{"formula": "KNa2Sb(111) surface", "sg": "Fm-3m", "xc": "r2SCAN+rVV10", "surface energy σ [J m⁻²]": 0.40}
{"formula": "Cd2Sn2AsP3", "sg": "C2", "xc": "an optimally tuned hybrid (PBE-based)", "tuned short-range Fock exchange fraction α [%]": 20.0, "⟨r²⟩ − ⟨r⟩² of the Wannier function used for tuning [Å²]": 3.77}
{"formula": "ilmenite sodium bismuthate(V)", "xc": "r2SCAN+rVV10", "elastic shear modulus [GPa]": 33, "Young modulus [GPa]": 87}
{"formula": "Si(NH2)2F2", "sg": "C2/m", "xc": "r2SCAN+D4", "V/N [Å3/atom]": 7.5}